Computed values

| formula | space group | system | functional | lowest zone-center optical phonon frequency (negative if imaginary) [cm⁻¹] |
|---|---|---|---|---|
| Zn4FeTi5 | #123 | - | DFT-LDA | 55.86 |
| ZnMgS2 | #115 | under biaxial strain of -0.75% in the (001) plane | vdW-DF3-opt2 | 100.9 |
| Mg3BN3 | #123 | biaxially strained by +1.5% in the (100) plane, cell otherwise fixed | GGA-PBEsol | 144.4 |
| InFeY | #12 | - | PET-OMat-S (machine-learned potential) | 70.30 |
| SnFe2La | #194 | - | GGA-PBEsol | -62.84 |
| Mg4BeSe5 | #82 | - | PET-OMAD-S (machine-learned potential) | 81.80 |
| AuFe4Nb5 | #123 | - | MACE-MPA-0 (machine-learned potential) | 23.54 |
| InCu3AuNi | #187 | - | PET-OMat-S (machine-learned potential) | -56.08 |
| β-InSe | #194 | 1 GPa | HSE06+D3 | 13.44 |
| MgAg5 | C2/m | - | SevenNet-0 (machine-learned potential) | 71.90 |
| AlIn2NAs2 | #44 | - | PET-OMat-S (machine-learned potential) | 30.93 |
| VMnCoGe | P4mm | - | MACE-MPA-0 (machine-learned potential) | 136.2 |